Calculated properties

Crystal	Space group	Functional	Mean distance from Ca to its 7 nearest neighbours [Å]
Ca3MgOF6	Pmn2_1, #31	PBEsol	2.321